Relaxed structures from a DFT study of O on N's site at the perfect basal screw dislocation in GaN (P63mc)

They can include metastable forms and reference structures, such as a clean host or a free molecule. Learned potentials proposed many of the starting structures, and made any amorphous part.

The defect in the dipole's cell (Ga288N287O, net moment 0.8 μB), relaxed in r2SCAN:
576
Lattice="16.6421 -15.5336 1.5917 16.5744 15.5336 -1.592 0 0 12.7345" pbc="T T T"
N 23.27 7.462 -0.702
Ga 10.365 8.083 -0.623
N 12.206 7.451 -0.471
Ga 21.427 8.1 -0.518
N 21.435 10.048 -0.497
Ga 12.208 10.668 -0.486
N 21.441 4.881 -0.4
Ga 12.219 5.501 -0.412
N 17.739 7.456 -0.405
Ga 15.898 8.091 -0.396
N 15.9 10.041 -0.401
Ga 17.739 10.68 -0.397
N 15.908 4.864 -0.306
Ga 17.742 5.507 -0.316
N 17.734 12.63 -0.324
Ga 15.895 13.265 -0.3
N 12.203 2.264 -0.177
Ga 21.406 2.934 -0.211
N 17.728 2.272 -0.118
Ga 15.893 2.915 -0.134
N 15.926 -0.318 0.146
Ga 17.754 0.324 0.128
N 21.453 -0.319 0.231
Ga 12.237 0.32 0.185
N 3.86 2.275 0.206
Ga 29.751 2.912 0.181
N 17.765 -2.904 0.334
Ga 15.926 -2.268 0.305
Ga 23.264 0.349 0.344
N 26.1 2.248 0.268
N 12.245 -2.913 0.391
Ga 21.461 -2.273 0.434
N 10.427 -0.321 0.379
Ga 10.411 -2.264 0.532
N 10.406 -5.487 0.645
N 23.3 -2.89 0.647
Ga 7.609 2.904 0.562
N 7.613 4.854 0.614
Ga 26.103 5.54 0.6
Ga 23.309 -4.85 0.666
Ga 24.425 3.042 0.679
N 27.01 -5.497 0.945
Ga 6.7 -4.844 0.934
N 24.255 4.902 0.937
Ga 24.205 8.091 0.875
N 6.689 -2.892 0.962
Ga 9.443 5.49 0.968
N 9.43 7.444 0.955
Ga 27.015 -2.27 1.06
N 20.503 7.455 1.091
Ga 13.134 8.087 1.127
N 13.137 10.037 1.111
Ga 20.504 10.681 1.113
N 28.848 -2.915 1.202
Ga 4.853 -2.269 1.173
N 27.016 -0.319 1.208
N 9.392 2.25 1.248
N 13.148 4.86 1.203
Ga 20.503 5.51 1.193
N 14.975 7.453 1.196
Ga 18.661 8.094 1.18
N 18.665 10.043 1.186
Ga 14.975 10.675 1.192
Ga 6.643 0.352 1.315
N 18.671 4.866 1.282
Ga 14.981 5.503 1.27
N 14.972 12.625 1.276
Ga 18.658 13.268 1.275
N 4.836 -0.319 1.389
Ga 28.839 0.314 1.403
N 20.484 2.263 1.426
Ga 13.133 2.913 1.405
N 32.534 -0.319 1.451
Ga 1.147 0.328 1.477
N 14.967 2.271 1.47
Ga 18.643 2.915 1.452
N 15.005 -13.265 1.716
Ga 18.68 -12.613 1.748
N 18.682 -0.319 1.747
Ga 14.996 0.322 1.719
N 13.173 -0.321 1.792
Ga 20.508 0.319 1.773
N 28.812 2.262 1.764
Ga 4.794 2.926 1.838
N 18.698 -10.662 1.909
Ga 15.021 -10.03 1.913
N 15.006 -2.908 1.912
Ga 18.686 -2.272 1.919
Ga 26.998 2.916 1.929
N 13.184 -10.674 1.973
Ga 20.535 -10.022 1.999
N 15.009 -8.08 1.989
Ga 18.694 -7.441 2.009
N 18.694 -5.491 2.004
Ga 15.009 -4.857 1.995
N 20.524 -2.909 2.022
Ga 13.168 -2.269 1.957
Ga 9.443 0.322 1.962
N 6.589 2.243 2.025
N 20.533 -8.073 2.098
Ga 13.172 -7.441 2.055
N 13.171 -5.495 2.072
Ga 20.535 -4.862 2.078
N 24.253 -0.277 2.088
N 9.477 -8.064 2.219
N 9.462 -2.904 2.165
Ga 24.239 -2.253 2.249
N 27.001 4.855 2.159
Ga 6.663 5.489 2.195
Ga 24.235 -7.45 2.307
N 24.24 -5.493 2.279
Ga 9.473 -4.851 2.253
N 7.634 -5.492 2.503
Ga 26.076 -4.856 2.522
Ga 7.639 -2.253 2.543
N 23.27 7.424 2.483
N 26.062 -2.899 2.611
N 10.389 4.852 2.6
Ga 23.274 5.471 2.569
Ga 10.365 8.083 2.56
N 12.206 7.451 2.712
Ga 21.434 8.09 2.665
N 21.437 10.04 2.686
Ga 12.208 10.669 2.697
N 3.921 -2.902 2.765
Ga 29.776 -2.273 2.819
N 7.685 -0.311 2.756
Ga 26.033 0.324 2.807
Ga 10.376 2.908 2.837
N 21.439 4.846 2.786
Ga 12.219 5.5 2.771
N 17.738 7.456 2.777
Ga 15.897 8.091 2.787
N 15.9 10.041 2.782
Ga 17.739 10.68 2.786
N 15.905 4.864 2.876
Ga 17.739 5.507 2.866
N 17.734 12.629 2.859
Ga 15.895 13.265 2.883
N 2.076 -0.316 3.043
N 29.776 -0.323 2.979
Ga 3.901 0.339 3.029
O 23.041 2.13 3.029
N 12.203 2.264 3.006
Ga 15.886 2.914 3.048
Ga 21.311 2.917 3.015
Ga 31.605 0.32 3.058
N 17.72 2.271 3.065
N 17.758 -13.26 3.317
Ga 15.929 -12.619 3.323
N 15.922 -0.319 3.33
Ga 17.749 0.323 3.313
N 21.416 -0.343 3.428
Ga 12.237 0.319 3.369
N 3.86 2.274 3.39
Ga 29.749 2.912 3.364
N 15.939 -10.67 3.492
Ga 17.775 -10.026 3.507
N 17.764 -2.906 3.518
Ga 15.925 -2.269 3.49
N 25.946 2.253 3.489
N 21.463 -10.657 3.592
Ga 12.266 -10.029 3.591
N 17.77 -8.077 3.594
Ga 15.932 -7.442 3.582
N 15.931 -5.493 3.588
Ga 17.77 -4.857 3.587
N 12.244 -2.915 3.575
Ga 21.44 -2.296 3.623
N 10.427 -0.322 3.562
Ga 23.229 0.238 3.602
N 12.242 -8.081 3.653
Ga 21.464 -7.444 3.706
N 21.466 -5.49 3.689
Ga 12.245 -4.86 3.67
Ga 10.411 -2.265 3.716
Ga 7.61 2.904 3.746
Ga 10.406 -7.439 3.807
N 10.405 -5.493 3.833
Ga 23.305 -4.853 3.849
N 23.29 -2.892 3.83
N 7.613 4.854 3.797
Ga 26.048 5.487 3.792
N 23.301 -8.09 3.877
N 27.01 -5.498 4.125
Ga 6.7 -4.845 4.117
N 6.689 -2.893 4.145
N 24.21 4.82 4.145
N 9.431 7.444 4.138
Ga 24.2 8.084 4.055
Ga 27.014 -2.267 4.243
Ga 9.443 5.49 4.152
Ga 24.216 2.885 4.278
N 20.502 7.454 4.271
Ga 13.134 8.087 4.31
N 13.137 10.036 4.293
Ga 20.505 10.679 4.294
N 28.847 -2.915 4.384
Ga 4.853 -2.269 4.356
N 27.022 -0.317 4.387
N 9.392 2.25 4.431
N 13.147 4.86 4.387
Ga 20.498 5.511 4.382
N 14.975 7.453 4.379
Ga 18.66 8.094 4.362
N 18.665 10.043 4.369
Ga 14.975 10.675 4.375
Ga 6.644 0.352 4.498
N 18.662 4.869 4.465
Ga 14.98 5.503 4.454
N 14.973 12.624 4.459
Ga 18.658 13.267 4.458
N 4.837 -0.319 4.572
N 32.534 -0.319 4.632
Ga 28.842 0.315 4.583
N 20.428 2.262 4.626
Ga 13.132 2.913 4.588
Ga 18.613 2.92 4.649
Ga 1.148 0.327 4.66
N 14.965 2.271 4.655
N 15.002 -13.265 4.899
Ga 18.681 -12.613 4.931
N 18.666 -0.324 4.936
Ga 14.995 0.322 4.904
N 28.8 2.263 4.936
N 13.171 -0.322 4.976
Ga 20.484 0.323 4.97
Ga 4.795 2.926 5.022
N 18.698 -10.662 5.093
Ga 15.019 -10.03 5.098
N 15.005 -2.909 5.096
Ga 13.167 -2.27 5.141
Ga 18.68 -2.274 5.107
Ga 9.443 0.321 5.145
Ga 26.979 2.91 5.095
N 13.183 -10.675 5.159
Ga 20.535 -10.022 5.183
N 15.009 -8.081 5.173
Ga 13.171 -7.444 5.239
Ga 18.693 -7.442 5.194
N 18.693 -5.492 5.189
Ga 15.008 -4.858 5.178
N 20.519 -2.911 5.218
N 6.589 2.243 5.208
N 20.533 -8.073 5.282
N 13.17 -5.497 5.256
Ga 20.533 -4.864 5.268
N 9.461 -2.904 5.348
N 24.279 -0.333 5.258
N 26.993 4.851 5.341
N 9.461 -8.096 5.405
Ga 9.47 -4.852 5.437
Ga 24.244 -2.282 5.442
Ga 6.664 5.488 5.379
Ga 24.235 -7.451 5.49
N 24.24 -5.493 5.462
N 7.632 -5.497 5.684
Ga 26.081 -4.863 5.706
Ga 7.638 -2.253 5.727
N 23.269 7.437 5.669
Ga 10.366 8.08 5.744
N 26.071 -2.91 5.796
N 10.389 4.852 5.784
Ga 23.265 5.487 5.757
Ga 21.431 8.091 5.849
N 3.921 -2.904 5.947
N 7.685 -0.311 5.939
N 12.207 7.45 5.895
N 21.435 10.041 5.869
Ga 12.211 10.666 5.88
Ga 29.777 -2.273 6.001
Ga 26.056 0.316 5.995
N 23.187 2.226 5.958
Ga 10.376 2.908 6.021
N 21.428 4.868 5.967
Ga 12.219 5.5 5.955
N 17.738 7.458 5.961
Ga 15.897 8.092 5.97
N 15.9 10.041 5.965
Ga 17.739 10.68 5.969
N 17.735 12.629 6.042
N 15.903 4.865 6.06
Ga 17.737 5.51 6.052
Ga 15.896 13.265 6.065
N 2.077 -0.317 6.226
N 29.781 -0.322 6.159
Ga 3.902 0.339 6.212
Ga 31.608 0.321 6.24
N 12.203 2.264 6.191
Ga 15.879 2.916 6.237
Ga 21.392 2.918 6.156
N 17.707 2.271 6.258
N 17.758 -13.26 6.5
Ga 15.929 -12.619 6.505
N 15.918 -0.32 6.516
Ga 17.743 0.324 6.502
Ga 29.745 2.913 6.538
N 21.441 -0.325 6.601
Ga 12.237 0.319 6.553
N 3.861 2.274 6.573
N 15.94 -10.67 6.675
Ga 17.776 -10.026 6.69
N 17.761 -2.906 6.706
Ga 15.923 -2.269 6.675
N 10.427 -0.322 6.746
Ga 23.25 0.338 6.711
N 25.997 2.249 6.682
N 21.464 -10.657 6.776
Ga 12.254 -10.031 6.771
N 12.239 -8.082 6.835
N 17.77 -8.077 6.778
Ga 15.932 -7.442 6.766
N 15.931 -5.493 6.772
Ga 17.769 -4.857 6.773
N 12.243 -2.916 6.758
Ga 21.455 -2.279 6.806
Ga 21.464 -7.446 6.89
N 21.467 -5.494 6.874
Ga 12.242 -4.862 6.853
Ga 10.41 -2.265 6.899
Ga 7.609 2.903 6.93
Ga 10.398 -7.448 6.983
N 10.402 -5.498 7.013
Ga 23.306 -4.858 7.036
N 23.293 -2.902 7.019
N 7.613 4.853 6.981
Ga 26.054 5.498 6.977
N 23.302 -8.091 7.061
Ga 24.203 8.09 7.238
N 27.013 -5.501 7.31
Ga 6.699 -4.847 7.299
N 6.689 -2.894 7.328
N 24.224 4.854 7.334
Ga 9.444 5.489 7.336
N 9.431 7.442 7.322
Ga 27.021 -2.275 7.427
Ga 24.222 2.907 7.39
Ga 4.853 -2.27 7.539
N 20.501 7.459 7.456
Ga 13.134 8.086 7.494
Ga 18.66 8.096 7.546
N 13.138 10.035 7.478
Ga 20.504 10.68 7.478
N 28.854 -2.919 7.568
N 27.038 -0.327 7.57
N 9.392 2.25 7.615
N 13.147 4.86 7.571
N 18.663 4.87 7.648
Ga 14.98 5.504 7.639
Ga 20.497 5.512 7.56
N 14.976 7.454 7.563
N 18.664 10.045 7.553
Ga 14.976 10.674 7.559
N 14.976 12.624 7.643
Ga 18.658 13.267 7.642
Ga 6.643 0.352 7.682
N 4.836 -0.32 7.755
N 32.537 -0.319 7.814
Ga 1.15 0.327 7.842
Ga 28.853 0.315 7.766
N 14.963 2.271 7.843
N 20.46 2.271 7.783
Ga 13.131 2.913 7.775
Ga 18.637 2.92 7.82
N 15.001 -13.264 8.078
Ga 18.682 -12.613 8.114
N 18.68 -0.319 8.115
Ga 14.993 0.322 8.09
Ga 20.503 0.334 8.143
N 28.82 2.262 8.121
N 13.171 -0.322 8.161
Ga 4.794 2.926 8.206
N 13.181 -10.674 8.337
N 18.699 -10.662 8.276
Ga 15.017 -10.03 8.278
N 15.004 -2.909 8.281
Ga 13.166 -2.27 8.325
Ga 18.687 -2.27 8.288
Ga 9.443 0.322 8.329
Ga 27.002 2.914 8.264
Ga 20.536 -10.022 8.366
N 15.008 -8.08 8.356
Ga 13.169 -7.443 8.419
Ga 18.695 -7.44 8.377
N 13.169 -5.496 8.439
N 18.696 -5.49 8.372
Ga 15.007 -4.857 8.362
Ga 20.536 -4.858 8.45
N 20.526 -2.904 8.397
N 24.292 -0.318 8.421
N 6.589 2.242 8.392
N 20.533 -8.074 8.467
N 9.462 -2.904 8.531
N 27.003 4.855 8.523
N 9.465 -8.086 8.589
N 24.242 -5.496 8.647
Ga 9.471 -4.852 8.618
Ga 24.248 -2.266 8.617
Ga 6.663 5.488 8.563
Ga 24.236 -7.452 8.675
N 7.633 -5.492 8.868
Ga 26.081 -4.863 8.889
Ga 7.639 -2.254 8.91
Ga 23.268 5.502 8.93
N 23.269 7.45 8.853
Ga 10.366 8.081 8.928
N 26.072 -2.911 8.978
N 10.389 4.852 8.969
Ga 21.43 8.096 9.032
N 3.921 -2.902 9.131
N 7.685 -0.311 9.122
N 23.186 2.227 9.105
Ga 12.219 5.5 9.139
N 12.207 7.451 9.08
N 17.738 7.458 9.146
N 15.9 10.041 9.15
N 21.435 10.046 9.054
Ga 12.211 10.666 9.064
Ga 29.781 -2.275 9.185
Ga 26.062 0.313 9.164
Ga 10.376 2.908 9.206
N 15.905 4.865 9.244
N 21.433 4.877 9.15
Ga 17.739 5.509 9.235
Ga 15.897 8.091 9.155
Ga 17.738 10.681 9.154
N 17.734 12.63 9.227
N 29.788 -0.325 9.342
Ga 21.397 2.927 9.328
Ga 15.895 13.265 9.251
N 2.075 -0.316 9.41
Ga 3.9 0.339 9.396
Ga 31.614 0.32 9.423
N 12.202 2.264 9.376
N 17.723 2.274 9.436
Ga 15.89 2.915 9.418
N 17.76 -13.26 9.682
Ga 15.932 -12.618 9.684
N 15.925 -0.318 9.698
Ga 12.237 0.32 9.737
Ga 17.753 0.326 9.682
Ga 29.765 2.915 9.716
N 21.447 -0.32 9.781
N 3.859 2.274 9.757
N 15.94 -10.669 9.855
Ga 17.776 -10.025 9.872
Ga 15.932 -7.441 9.948
N 12.244 -2.914 9.942
N 17.765 -2.903 9.887
Ga 15.926 -2.267 9.857
N 10.427 -0.321 9.93
Ga 23.257 0.341 9.873
N 26.025 2.253 9.855
N 21.464 -10.657 9.96
Ga 12.261 -10.027 9.953
N 12.242 -8.079 10.019
N 17.771 -8.076 9.961
N 15.932 -5.492 9.955
Ga 12.244 -4.86 10.036
Ga 17.771 -4.854 9.955
Ga 21.46 -2.273 9.987
Ga 21.465 -7.444 10.073
N 21.469 -5.49 10.057
Ga 10.411 -2.264 10.082
Ga 7.609 2.904 10.114
N 23.302 -8.091 10.245
Ga 10.403 -7.44 10.164
N 10.404 -5.492 10.197
Ga 23.308 -4.852 10.217
N 23.298 -2.894 10.199
N 7.613 4.854 10.165
Ga 26.067 5.512 10.153
Ga 24.206 8.101 10.418
N 27.013 -5.5 10.495
Ga 6.699 -4.843 10.482
N 6.689 -2.891 10.512
Ga 24.261 2.927 10.472
N 24.233 4.865 10.51
Ga 9.443 5.49 10.52
N 9.431 7.444 10.506
Ga 27.023 -2.276 10.607
N 20.501 7.462 10.641
Ga 4.853 -2.269 10.723
N 27.044 -0.327 10.745
Ga 20.498 5.515 10.742
N 14.976 7.453 10.747
Ga 13.134 8.086 10.679
Ga 18.66 8.096 10.73
N 13.137 10.036 10.663
N 18.664 10.045 10.737
Ga 14.975 10.675 10.743
Ga 20.503 10.683 10.662
N 28.855 -2.919 10.751
N 9.391 2.25 10.799
N 13.148 4.861 10.755
N 18.667 4.87 10.833
Ga 14.982 5.503 10.822
N 14.973 12.625 10.828
Ga 18.657 13.268 10.826
N 4.836 -0.319 10.939
Ga 28.86 0.313 10.947
Ga 6.643 0.352 10.866
N 32.534 -0.319 11.002
Ga 1.148 0.328 11.028
N 14.969 2.271 11.024
N 20.477 2.277 10.971
Ga 13.134 2.913 10.957
Ga 18.648 2.92 11.002
N 15.014 -13.265 11.26
Ga 18.68 -12.613 11.298
N 13.173 -0.32 11.344
N 18.687 -0.316 11.298
Ga 14.997 0.323 11.272
Ga 20.512 0.337 11.324
N 28.847 2.26 11.297
Ga 4.794 2.926 11.389
Ga 27.047 2.923 11.418
N 13.188 -10.672 11.518
N 18.698 -10.662 11.459
Ga 15.023 -10.028 11.461
Ga 20.535 -10.022 11.55
N 15.011 -8.079 11.539
Ga 15.009 -4.856 11.545
N 15.006 -2.907 11.464
Ga 13.168 -2.268 11.508
Ga 18.69 -2.268 11.47
Ga 9.443 0.322 11.513
N 20.533 -8.073 11.65
Ga 13.173 -7.44 11.602
Ga 18.695 -7.439 11.56
N 13.171 -5.494 11.622
N 18.697 -5.489 11.555
Ga 20.537 -4.856 11.632
N 20.529 -2.903 11.578
N 24.293 -0.309 11.615
N 6.588 2.243 11.576
N 9.462 -2.9 11.714
N 27.013 4.863 11.699
Ga 6.663 5.489 11.746
N 9.468 -8.077 11.772
N 24.242 -5.492 11.83
Ga 9.473 -4.846 11.801
Ga 24.248 -2.259 11.799
Ga 24.236 -7.45 11.858
N 7.635 -5.484 12.052
Ga 26.08 -4.859 12.073
Ga 7.638 -2.253 12.094
Ga 23.263 5.527 12.096
N 26.073 -2.906 12.16
N 10.389 4.852 12.152
N 3.921 -2.901 12.315
N 7.685 -0.311 12.307
Ga 26.069 0.302 12.333
N 23.187 2.222 12.327
Ga 29.777 -2.274 12.371
Ga 10.376 2.908 12.388
N 29.778 -0.323 12.533
N 2.075 -0.316 12.595
Ga 3.901 0.34 12.58
Ga 31.607 0.32 12.611
N 17.759 -13.26 12.868
Ga 15.929 -12.619 12.873
N 15.94 -10.669 13.042
N 21.463 -10.657 13.143
Ga 12.273 -10.023 13.134
Ga 17.776 -10.026 13.057
N 17.771 -8.076 13.144
Ga 15.932 -7.441 13.133
N 15.932 -5.492 13.139
Ga 17.77 -4.855 13.138
N 12.246 -8.076 13.201
N 21.47 -5.49 13.239
Ga 12.247 -4.857 13.22
Ga 10.41 -7.431 13.345
Ga 21.466 -7.444 13.256
N 23.302 -8.09 13.428
